Simulation summary

Formula & Case & Functional & Result \\
\hline
reaction Al(CH3CH(CH2)CH3)2(iPr-amd)* → Al(CH3CH(CH2)CH3)2* + iPr-amd* on Al-terminated θ-CuAl2(001) & iPr-amd: N,N'-diisopropylacetamidinate & rev-vdW-DF2 & Al–N distance in the transition state, breaking bond 2.56 Å; ν_imag of the transition state (magnitude, slab frozen) 48 cm-1; ΔZPE‡ (forward) 0.02 eV \\
dissociation of Al(N(CH3)2)3Cl* into Al(N(CH3)2)2Cl* and N(CH3)2* on Al-terminated Al3Ti(110) & - & rev-vdW-DF2 & Al–N distance in the transition state, breaking bond 2.88 Å; ν_imag of the transition state (magnitude, slab frozen) 73 cm-1; net QTAIM charge on the adsorbate in the transition state -1.63 e; ΔZPE‡ (forward) -0.07 eV \\
the reaction Al(N(CH3)2)(CH3)2* → Al(CH3)2* + N(CH3)2* on Al/Sc-terminated Al3Sc(111) & - & rev-vdW-DF2 & Al–N distance in the transition state, breaking bond 2.83 Å; ν_imag of the transition state (magnitude, slab frozen) 112 cm-1; net QTAIM charge on the adsorbate in the transition state -0.97 e; ΔZPE‡ (forward) -0.06 eV \\
the reaction Al(N(CH3)2)Cl2* → AlCl2* + N(CH3)2* on Al/Ir-terminated IrAl(110) & - & rev-vdW-DF2 & Al–N distance in the transition state, breaking bond 2.56 Å; ν_imag of the transition state (magnitude, slab frozen) 97 cm-1; net QTAIM charge on the adsorbate in the transition state 0.08 e; ΔZPE‡ (forward) -0.05 eV \\
reaction AlH(N(CH3)2)2* → AlH(N(CH3)2)* + N(CH3)2* on Al-terminated RuAl(100) & - & rev-vdW-DF2 & Al–N distance in the transition state, breaking bond 3.10 Å; ν_imag of the transition state (magnitude, slab frozen) 150 cm-1; net QTAIM charge on the adsorbate in the transition state -0.52 e; ΔZPE‡ (forward) -0.08 eV \\
elementary step Al(N(CH3)2)F* → N(CH3)2* + AlF* over RhAl(110) (Al/Rh-terminated) & - & rev-vdW-DF2 & Al–N distance in the transition state, breaking bond 2.60 Å; ν_imag of the transition state (magnitude, slab frozen) 160 cm-1; net QTAIM charge on the adsorbate in the transition state 0.33 e; ΔZPE‡ (forward) -0.04 eV \\
surface step AlH2(N(CH3)2)* → AlH2* + N(CH3)2* on the Al/Ni-terminated NiAl(110) surface & - & rev-vdW-DF2 & Al–N distance in the transition state, breaking bond 2.88 Å; ν_imag of the transition state (magnitude, slab frozen) 124 cm-1; net QTAIM charge on the adsorbate in the transition state -0.09 e; ΔZPE‡ (forward) -0.04 eV \\